Computed values

PtSeTe [No. 156], neutral vacant Te site (Va_{Te}), supercell of 27 atoms by PBE -> density of states within about 0.4 eV of the Fermi energy 0.369 states/eV per atom
Cs4I3Br [No. 229], neutral O in an interstitial position (O_{i}), relative to the pure elements, supercell of 32 atoms by RPBE (remark: doubtful: it includes the strain energy of another functional's geometry) -> formation energy E_f 0.61 eV
ReWMo2P4I4 [Pm] by rev-vdW-DF2 (remark: doubtful: the cell and its end members may not have kept one structure) -> formation energy referenced to the Pmc21 phases of WMoP2I2 and ReMoP2I2 -1.595 meV atom⁻¹
(010)-oriented SrSnS3 surface [No. 62], 7.7 Å thick film by PBEsol -> valence band maximum below the vacuum level 5.50 eV